Ni5PbAs in P4/mmm | HSE06 | density of electronic states g(E) within roughly 0.2 eV on either side of the Fermi level: 0.393 states/eV per atom
Ba₂IrAu in R3m, +2.4% biaxial strain parallel to (0001) | revTPSS (remark: doubtful: the average over energy may be far from the value at the Fermi level itself, and can even change the other way) | density of electronic states g(E) within roughly 0.2 eV on either side of the Fermi level: 0.722 states/eV per atom
YLuBi₂ in P4/mmm | PBEsol | density of electronic states g(E) within roughly 0.2 eV on either side of the Fermi level: 0.141 states/eV per atom | G_VRH: 34.70 GPa | Young's modulus (Voigt–Reuss–Hill average): 87.31 GPa | c11: 103.7 GPa | c12: 59.82 GPa | c13: 16.48 GPa
PbWSSe₃ in Pm | HSE06 | density of electronic states g(E) within roughly 0.2 eV on either side of the Fermi level: 0.199 states/eV per atom
FeAlSi₂ in Cmcm, uniaxial strain ε = +1.5% along [001] | PBEsol | density of electronic states g(E) within roughly 0.2 eV on either side of the Fermi level: 0.371 states/eV per atom | strain energy E_s: 1.987 meV per atom | axial stress under uniaxial loading (tensile positive): 3.417 GPa
VCu₃ in P4/mmm | BLYP+SOC | density of electronic states g(E) within roughly 0.2 eV on either side of the Fermi level: 0.728 states/eV per atom
hexagonal Sb₂Te in P-3m1, uniaxial strain ε = +3% along [11-20] | r2SCAN+D3(BJ) | density of electronic states g(E) within roughly 0.2 eV on either side of the Fermi level: 0.072 states/eV per atom | strain energy E_s: 4.586 meV per atom | axial stress under uniaxial loading (tensile positive): 1.583 GPa
BaOsN₃ in Pmc2₁ | HSE06 | density of electronic states g(E) within roughly 0.2 eV on either side of the Fermi level: 0.133 states/eV per atom
Ba2CuO3 in Immm, +2.4% uniaxial strain along [010] | PBEsol | density of electronic states g(E) within roughly 0.2 eV on either side of the Fermi level: 0.118 states/eV per atom | strain energy E_s: 3.340 meV per atom | axial stress under uniaxial loading (tensile positive): 2.797 GPa
δ′-dititanium nitride, uniaxial strain ε = +2.4% along [001] | WC | density of electronic states g(E) within roughly 0.2 eV on either side of the Fermi level: 0.405 states/eV per atom | strain energy E_s: 6.069 meV per atom | axial stress under uniaxial loading (tensile positive): 6.552 GPa
Y₂IrPd₃ in R-3m | BEEF-vdW | density of electronic states g(E) within roughly 0.2 eV on either side of the Fermi level: 0.742 states/eV per atom
ZrCo₂P₂ in P-3m1 | MGGAC (remark: doubtful: the average over energy may be far from the value at the Fermi level itself, and can even change the other way) | density of electronic states g(E) within roughly 0.2 eV on either side of the Fermi level: 0.815 states/eV per atom
GeTa4C4Sn in I-4 | MGGAC | density of electronic states g(E) within roughly 0.2 eV on either side of the Fermi level: 0.504 states/eV per atom
CuZn in Pmmn | vdW-DF-cx | density of electronic states g(E) within roughly 0.2 eV on either side of the Fermi level: 0.264 states/eV per atom
Ir₂Rh₃Pt₂ in C2/m | HSE06 | density of electronic states g(E) within roughly 0.2 eV on either side of the Fermi level: 0.897 states/eV per atom
CuHf₂Sb₃ in P-4m2 | rev-vdW-DF2 (remark: doubtful: the k-mesh, or the interpolation on it, may be too coarse) | density of electronic states g(E) within roughly 0.2 eV on either side of the Fermi level: 0.520 states/eV per atom
NbV₂Ge in Ama2 | r2SCAN+D3(BJ) | density of electronic states g(E) within roughly 0.2 eV on either side of the Fermi level: 1.214 states/eV per atom
MnCo in Pm-3m, +3% uniaxial strain along [001] | PBEsol | density of electronic states g(E) within roughly 0.2 eV on either side of the Fermi level: 0.922 states/eV per atom | mean Fermi speed: 3.113 10⁵ m/s | spin polarization near the Fermi level: 81.34 % | highest spin moment of any atom: 2.750 μ_B | MAE (positive for easy axis): 0.022 meV per atom | MAE per unit volume (positive for easy-axis anisotropy): 0.319 MJ/m³
Ta₂Mn₃Al in Cmmm, +2.4% biaxial strain parallel to (001) | r2SCAN | density of electronic states g(E) within roughly 0.2 eV on either side of the Fermi level: 0.485 states/eV per atom | spin polarization near the Fermi level: -81.54 % | highest spin moment of any atom: 1.143 μ_B
GePtS₂Te₂ in P-3m1, fixed GeSnS₂Te₂ cell | r2SCAN | density of electronic states g(E) within roughly 0.2 eV on either side of the Fermi level: 0.296 states/eV per atom
NbPtIn in P-62m, fixed ZrPtIn cell | PBEsol | density of electronic states g(E) within roughly 0.2 eV on either side of the Fermi level: 1.283 states/eV per atom
Ti₄Te₅S in C2/m, fixed Zr₄Te₅S cell | BEEF-vdW | density of electronic states g(E) within roughly 0.2 eV on either side of the Fermi level: 0.621 states/eV per atom
Fe3Pt in Pm-3n, spins 120° order | AM05 | density of electronic states g(E) within roughly 0.2 eV on either side of the Fermi level: 1.305 states/eV per atom | highest spin moment of any atom: 2.498 μ_B | total energy with respect to the ferromagnetically initialised state: 165.9 meV per Fe atom; vs measured: Fe3Pt (Cu3Au type, Pm-3m): ordered moment = 2.7 μB (for Fe, 4.2 K, atomically ordered)
WSiSe in P4/nmm | r2SCAN | density of electronic states g(E) within roughly 0.2 eV on either side of the Fermi level: 0.367 states/eV per atom
Cd₇Sn₂ in P-31m, fixed In₇Sn₂ cell | r2SCAN | density of electronic states g(E) within roughly 0.2 eV on either side of the Fermi level: 0.373 states/eV per atom
WRu₃CoSi₅ in P4mm, (001)-plane biaxial strain: +2.4%, cell clamped out of plane | HSE06 | density of electronic states g(E) within roughly 0.2 eV on either side of the Fermi level: 0.400 states/eV per atom | strain energy E_s: 26.66 meV per atom | direction-averaged in-plane stress σ_ip (positive for tension): 13.41 GPa
MoW2C in Cmcm | LDA | density of electronic states g(E) within roughly 0.2 eV on either side of the Fermi level: 0.571 states/eV per atom
Y₃Fe₂B₂N₃ in I4/mmm, non-spin-polarized | PBEsol | density of electronic states g(E) within roughly 0.2 eV on either side of the Fermi level: 0.526 states/eV per atom | E − E_FM (reference started ferromagnetic): 124.7 meV per Fe atom
Mo₂CrTiN₄ in P-3m1 | optB88-vdW | density of electronic states g(E) within roughly 0.2 eV on either side of the Fermi level: 0.470 states/eV per atom
Sc₂Mn₄SiGeC₂ in Amm2, +6.75% shear deformation between [100] and [001] | LDA | density of electronic states g(E) within roughly 0.2 eV on either side of the Fermi level: 0.565 states/eV per atom | spin polarization near the Fermi level: -0.38 % | highest spin moment of any atom: 1.741 μ_B
Ni₃InSn₃ in Cm | optPBE-vdW | density of electronic states g(E) within roughly 0.2 eV on either side of the Fermi level: 0.483 states/eV per atom
half-Heusler ErNiBi in F-43m | PBEsol | density of electronic states g(E) within roughly 0.2 eV on either side of the Fermi level: 2.703 states/eV per atom | mean Fermi speed: 0.589 10⁵ m/s | spin polarization near the Fermi level: -91.78 % | G_VRH: 46.40 GPa | Young's modulus (Voigt–Reuss–Hill average): 116.8 GPa | c11: 163.8 GPa